First-principles data

bare Si(100), with buckled dimers (p(2×2)), C atom (in C3H9Si; bonded to 3 H and Si; one of 3 alike) of reacted SiMe3F (split into C3H9Si (on Si) and F (on Si)), coverage 0.85 per nm² | HSE06 ΔSCF on r2SCAN+rVV10 geometries (remark: its lab check passed, but had no case like this; other products may be lower) | core-level C 1s binding energy (from the vacuum level of the adsorbate-free surface, calibrated to one measured line) 289.06 eV
α-cristobalite SiO2(101) surface with 4.9 single silanol groups per nm², C atom (in a molecule with no bond to the surface; bonded to H, O and C) of intact adsorbed MeCHO, adsorbed at a surface density of 0.61 × 10¹⁴ per cm² | PBEsol ΔSCF on r2SCAN+rVV10 geometries (remark: its lab check passed, but had no case like this; at best metastable, as a reacted form is lower; less sure, as electrons probably drifted into a level that the hole pulls down) | core-level C 1s binding energy (from the vacuum level of the adsorbate-free surface, calibrated to one measured line) 294.15 eV
bare α-Al2O3(0001), C atom (in C6H16NSi; bonded to H, 2 C and N; one of 2 alike) of reacted SiH3(NiPr2) (split into C6H16NSi (on Al and O) and H (on Al)), coverage 0.73 per nm² | PBEsol ΔSCF on r2SCAN+rVV10 geometries (remark: its lab check passed, but had no case like this; other products may be lower) | core-level C 1s binding energy (from the vacuum level of the adsorbate-free surface, calibrated to one measured line) 291.36 eV
hydroxylated monoclinic HfO2(-111), with 2.3 terminal OH and 2.3 bridging OH per nm², C atom (in C4H13HfN2O; bonded to 3 H and N; one of 4 alike) of the adsorbed product of the step O-Hf(NMe2)3* + H2O → O-Hf(NMe2)2(OH)* + HNMe2 (earlier: Hf(NMe2)4 binds at O-H and loses NMe2 as HNMe2), coverage 0.76 per nm² | PBEsol ΔSCF on r2SCAN+rVV10 geometries (remark: its lab check passed, but had no case like this; the product may have lower forms) | core-level C 1s binding energy (from the vacuum level of the adsorbate-free surface, calibrated to one measured line) 290.22 eV
bare Ru(0001) surface, C atom (bonded to 3 H and N; one of 3 alike) of intact adsorbed NMe3, adsorbed at a surface density of 0.99 × 10¹⁴ per cm² | r2SCAN ΔSCF on r2SCAN+rVV10 geometries (remark: its lab check passed, but had no case like this) | core-level C 1s binding energy (from the Fermi level, calibrated to one measured line) 285.54 eV
bare Ir(111) surface, C atom (bonded to H, 2 C and Pt, and to Ir of the surface) of intact adsorbed Pt(MeCp)Me3, adsorbed at a surface density of 0.98 × 10¹⁴ per cm² | PBEsol ΔSCF on r2SCAN+rVV10 geometries (remark: its lab check passed, but had no case like this) | core-level C 1s binding energy (from the Fermi level, calibrated to one measured line) 284.37 eV
β-Si3N4(0001) (6.0 NH2/nm², 6.0 NH/nm²), C atom (in C10H24N3W; bonded to 3 H and N; one of 2 alike) of the adsorbed product of the step N-H* + W(NtBu)2(NMe2)2 → N-W(NtBu)2(NMe2)* + HNMe2, adsorbed at a surface density of 0.67 × 10¹⁴ per cm² | PBEsol ΔSCF on r2SCAN+rVV10 geometries (remark: its lab check passed, but had no case like this; the product may have lower forms) | core-level C 1s binding energy (from the vacuum level of the adsorbate-free surface, calibrated to one measured line) 289.82 eV
bare Mo(110) surface, C atom (bonded to H and 2 C, and to 2 Mo of the surface) of intact adsorbed aniline, adsorbed at a surface density of 0.89 × 10¹⁴ per cm² | r2SCAN ΔSCF on r2SCAN+rVV10 geometries (remark: its lab check passed, but had no case like this) | core-level C 1s binding energy (from the Fermi level, calibrated to one measured line) 284.60 eV